Computed values

bare NiO(100), reaction Ni* + 2 HCl(g) + pyridine(g) → Ni vacancy holding 2 H + NiCl2(py)(g) (py = pyridine) at a top Ni atom (originally bonded to 5 O), 1.38 nm² cell; HSE06-D3(BJ)//r2SCAN+rVV10 (remark: not checked against measurements); overall reaction energy, normalised to the number of atoms removed: -0.72 eV
amorphous 3:2:1 indium-gallium-zinc oxide, Zn atom (bonded to 4 O at 1.88 to 2.08 Å), defect-free, quenched sample 7; LAK on r2SCAN geometries (remark: such values missed their lab check; a learned potential made the glass); electric quadrupole interaction constant C_Q(⁶⁷Zn): -24.6 MHz
an O vacancy near the interface of La-doped HfO2/SiO2 on Si(001), 0.3 Å into the amorphous SiO2 from interface 3, the second interface of SiO2 with HfO2, total charge 0, reaction: the O vacancy + H2 → 2 H on its cations; DFT-HSE06 (remark: one path at one site in one model; not checked against measurements); forward reaction barrier: 0.16 eV; activation energy for the reverse reaction, E_a,r: 1.34 eV; E_FS − E_IS: -1.17 eV
SiO2(101) (α-cristobalite, 4.9 single silanols/nm²), band of the antisymmetric C-H stretch of CH3 bonded to N (the higher in wavenumber of 2 such; 5 modes per cell) at the reacting site after the step O-H* + Mo(NMe2)4 → O-Mo(NMe2)3* + HNMe2, 1.6 nm² cell; rev-vdW-DF2 (remark: such values missed their lab check in r2SCAN+rVV10; the product may have lower forms); intensity-weighted band centre (harmonic): 3022 cm-1
V_O–2H complex near the a-SiO2/a-InGaZnO4 interface in model 2, 0.4 Å into the amorphous SiO2 from interface 1; DFT-HSE06 (remark: one site in one model; includes a wider rearrangement of the stack; its depth differs with its charge; not checked against measurements); total energy gain from adding 2 free H atoms, charge state 0 throughout: 4.43 eV
bare Cu(100) surface, C atom (bonded to O and Mo, and to 2 Cu of the surface; one of 2 alike) of intact adsorbed Mo(CO)6, coverage 0.99 per nm²; r2SCAN on r2SCAN+rVV10 geometries (remark: at best metastable, as a reacted form is lower); Bader atomic charge q(C) in the electronic ground state: 0.47 e; net Bader charge of the core-ionized carbon atom, core-hole charge included: -0.28 e; increase in the adsorbate's Bader electron population with the core hole (an overestimate of the charge transfer): 1.21
wurtzite GaN (P63mc), Mn on Ga's site next to a vacancy of N, net spin 3 μB at charge +2 and 4 μB at charge +1; DFT-HSE06 (remark: from an extrapolated curve; such barriers missed their lab check, and real ones can be far lower); ΔE_b for electron capture, q = +2 (classical, from potential energy curves along the configuration coordinate): 1.07 eV
zinc-blende ZnS, He at an interstitial site (He_i), in the lowest form on its migration path; DFT-HSE06 (remark: not checked against measurements); principal value of the isotropic elastic dipole tensor, P, for q = 0 (positive = expansive): 2.1 eV
a single Ag adatom on Pt(111) under 3% of biaxial compression; transition-state theory on r2SCAN+rVV10 (remark: not checked against measurements; the program warned about an electronic state); jump rate per path along the easiest diffusion direction at 25 °C: 3.5e+10 s⁻¹
dissociation of Ir(cyclo[C(CH2)CHCHCHCH])(COD)* into Ir(COD)* and cyclo[C(CH2)CHCHCHCH]* on the Ir(100) surface, cod: 1,5-cyclooctadiene; rev-vdW-DF2 (remark: this method puts whole depositions too far uphill; an adsorbate's ring lies on the surface, and has nearly left its metal); reaction energy with each species adsorbed separately: -0.97 eV
amorphous InGaZnO4 quenched at 3 K/ps, O atom (neighbours Zn at 1.90 Å (which has 4 O), Zn at 1.91 Å (4 O), In at 2.09 Å (4 O); 2.4 Å from the defect) at an O vacancy with one H 4.1 Å away (charge 0; as H on metal; the missing O was bonded to 1 In, 1 Ga and 1 Zn; the metals nearest to the vacant site are In at 2.2 Å, Zn at 2.3 Å, In at 2.5 Å, Zn at 2.5 Å and Zn at 3.2 Å); LAK on r2SCAN geometries (remark: a learned potential made the glass; the structure isn't a minimum in HSE06; it may ionize in a larger cell; this form is never the stable one in HSE06); s-projected atomic spin population (PAW sphere): 0.006 electrons; α minus β p-electron population in the atom's PAW sphere: 0.036 electrons
SiH2Cl2 adsorbed on fluorinated wurtzite ZnO(0001), with 5.6 bridging F per nm², coverage 0.92 per nm², reacted: split into SiH2FCl (with F from the surface, unbound) and Cl (on Zn), 1 Si-Cl bond opened; RPBE-D3//r2SCAN+rVV10 (remark: not checked against measurements; the slab has an unscreened polarization field; other products may be lower); reactive adsorption energy relative to the gas-phase molecule (negative = exothermic): -1.56 eV